Simulation summary

gaseous VCp2⁺, triplet, cation of: bis(cyclopentadienyl)vanadium by ωB97X-D3(BJ) -> smallest vanadium–carbon internuclear separation (central atom to ligand) 2.226 Å, maximum centre-to-ligand V–C distance 2.254 Å, θ(Cp-V-Cp) 151 degrees
gaseous VMe3⁺, quartet, rearranged, cation of: trimethylvanadium by ωB97X-D3(BJ) -> closest V-C distance 2.023 Å
gaseous V(vinyl)Cl3⁺, triplet, rearranged, cation of: trichloro(vinyl)vanadium by ωB97X-D3(BJ) -> closest V-C distance 2.331 Å, closest V-Cl distance 2.121 Å